Computed values

RbK3Sb2O5 [Cm] / r2SCAN shifted to the HSE06 gap / onset of direct absorption at 1 per μm: 4.28 eV / calculated onset above band gap: 0.12 eV / onset of direct absorption at 10 per μm: 4.36 eV / direct absorption at 589 nm: 0.00 per μm / efficiency of an ideal solar cell 0.5 μm thick by direct absorption: 0.0 %
C₁₄H₂₀Cl₂N₂Na₂O₇S₂ [C2] / r2SCAN+rVV10 shifted to the HSE06 gap / onset of direct absorption at 1 per μm: 4.76 eV / calculated onset above band gap: 0.04 eV / onset of direct absorption at 10 per μm: 4.83 eV / direct absorption at 589 nm: 0.00 per μm / efficiency of an ideal solar cell 0.5 μm thick by direct absorption: 0.0 %